According to PBEsol, randomly distributed Cl_N substitutional defects in TiN in Fm-3m (defect-to-lattice-site ratio 2.9:100, corresponding to 6% of the nitrogen positions) has a mass density of 5.42 g/cm^3 and a volumetric strain with respect to the ideal crystal with an equal number of sites (error bar of at least 0.5 percentage points) of 3.5 %. According to PBEsol, randomly placed interstitial H atoms in MoSi2 in I4/mmm (5.8 per 100 lattice sites) has a mass density of 6.26 g/cm^3 and a volumetric strain with respect to the ideal crystal with an equal number of sites (error bar of at least 0.5 percentage points) of 1.5 %. At the r2SCAN+rVV10 level, wurtzite Ga0.75Sc0.25N with Y on 12.5% of the cation sites (stress-free, one quasi-random Ga30Sc12Y6N48 cell) shows a ρ of 5.229 g/cm^3, an ω_eff,⊥ of the polar phonons (⊥ c) of 514 cm-1 and an effective frequency of polar phonons polarised along c of 418 cm-1. According to r2SCAN+rVV10, tetragonal (P42/nmc) ZrO2 with Ba on 3.12% of the cation sites and Ta on 6.25% of the cation sites (stress-free, one quasi-random Zr29Ta2BaO64 cell) has a ρ of 6.324 g/cm^3 and an effective polar optical phonon frequency of 206 cm-1.